Simulation summary

Formula	Space group	Theory	Result
AgBr3Fr4	Cmmm	SCAN0	calculated minimum direct energy gap 3.578 eV; median optical transition energy 9.178 eV
FeNb6Sb2	P-62m	HSE06	density of states within about 0.2 eV of the Fermi energy 0.508 states/eV per atom; shear modulus (VRH average) 74.17 GPa; VRH-averaged elastic modulus E 196.6 GPa; single-crystal elastic constant C11 307.1 GPa; single-crystal elastic constant C12 151.9 GPa; single-crystal elastic constant C13 127.4 GPa